Computed values

According to TASK, O on C's site with added H near the interface of nitrided SiO2 on the polar faces of 4H-SiC (0.9 Å into the 4H-SiC from interface 1 (4H-SiC Si face (0001), SiO2 nitrided)) (remark: one site in one model; a metastable level in HSE06; the same calculation in HSE06 missed its lab check) has a +3/+2 CTL referenced to the 4H-SiC VBM of 0.67 eV, a +2/+1 CTL referenced to the 4H-SiC VBM of 0.00 eV, a +1/0 CTL referenced to the 4H-SiC VBM of 2.42 eV and a 0/-1 CTL referenced to the 4H-SiC VBM of 2.28 eV.